First-principles data

Within HSE06, the BaRh2In(10-10) surface [R-3m, #166] (5.3-Å-thick slab) is found to have a calculated band gap of 0.00 eV.
TiTaCu [P4/nmm, #129] was studied in EAM (force field), where its lowest optical phonon at the zone centre (negative if imaginary) equals 87.88 cm⁻¹.
Within r2SCAN+SOC, a neutral In vacancy (site 2 of 3) in PdIn6 [P4/mmm] (28-atom cell) is found to have a density of states within about 0.4 eV of the Fermi level of 0.451 states/eV per atom.
Within GGA-PBEsol, the CrPdAs(001) surface [Pnma, #62] (15.1-Å-thick slab) is found to have a work function of 4.46 eV.